Simulation summary

DFT-r2SCAN predicts that Al2GaScN4 [P-42m] (-4.5% [001] uniaxial strain) has a theoretical minimum vertical band gap of 3.869 eV. vdW-DF gives Ag5Ca [F-43m] an average volume per atom of 21.8 Å³ per atom.